Computed values

[optB88-vdW] Ba2AuTe2F2 (No. 115), I_Te, 1 in every 8 substituted (remark: doubtful: it includes the strain energy of another functional's geometry): energy of substitution = -1.49 eV
[r²SCAN+SOC] AuCu3 (No. 139), Li_Cu (site 1 of 2), 1 in every 24 substituted (remark: doubtful: it includes the strain energy of another functional's geometry): energy of substitution = -0.61 eV
[r²SCAN+SOC] Ti3TaAl4 (C2/m), Ga substituting for Al (site 1 of 2), 1 in 16: energy of substitution = -0.08 eV
[PBEsol] gamma-CuMoO4, Cr_Cu (site 2 of 3), 1 in every 6 substituted (remark: doubtful: the cell isn't fully relaxed): energy of substitution = -3.53 eV
[PET-MAD-S 1.6 (machine-learned potential)] Mg4IrPtAl2 (No. 187), Pd_Pt, 1 in every 4 substituted: energy of substitution = 0.99 eV
[BEEF-vdW] Pt3Ni (No. 47), Co_Ni, 1 in every 8 substituted (remark: doubtful: it includes the strain energy of another functional's geometry): energy of substitution = -0.08 eV
[r²SCAN+D3(BJ)-ATM] BaAgIn6 (No. 123), Pt_Ag, 1 in every 4 substituted (remark: doubtful): energy of substitution = -1.33 eV
[PBEsol] BaWO4 (No. 15), Nb_W, 1 in every 4 substituted (remark: doubtful: it relaxed to a cell whose proportions differ from the given one's by over 8%): energy of substitution = 1.14 eV
[vdW-DF3-opt1] KAuS3 (No. 15), Sr_K, 1 in every 6 substituted (remark: doubtful: it includes the strain energy of another functional's geometry): energy of substitution = -0.66 eV
[PBEsol] Ba2IrO4 (No. 139), S_O (next to 1 Ir), 1 in every 20 substituted: energy of substitution = 2.05 eV
[SevenNet-l3i5 (machine-learned potential)] Heusler-type Mn3Si, Cr_Si, 1 in every 8 substituted (remark: doubtful: the cells may differ in a second way, such as a distortion that only some of them made, so their differences needn't come from the stated change): energy of substitution = 1.23 eV
[r²SCAN+D3(BJ)] BaSrRu2O6 (No. 121), Nb_Ru, 1 in every 6 substituted: energy of substitution = -6.72 eV